Simulation summary

Crystal	Symmetry	Method	DOS at E_F [per eV per atom]
Co5CuAl6	Cmmm	DFT-r2SCAN	0.30
Sr2Pt2Ag	Immm	DFT-r2SCAN	0.31
Y2CoRh	P4/mmm	DFT-r2SCAN	0.17
ZrAu5	C2/m	DFT-r2SCAN	0.43